DFT results

monoclinic indium monoselenide, (001) biaxial strain, ε = +2.4% by PET-MAD-S 1.6+D3(BJ) (machine-learned potential) (remark: without LO-TO splitting) => maximum zone-center phonon frequency (no LO-TO splitting) 216 1/cm; vs lab value: unstrained InSe (γ (3R), R3m): highest zone-centre phonon 225 cm⁻¹ (single crystal, A1 nonpolar mode, Raman scattering)
HgGeS₂, 2D form, with the lattice vectors of HgGeSe₂ by LDA (remark: doubtful) => electron affinity (EA) 5.6 eV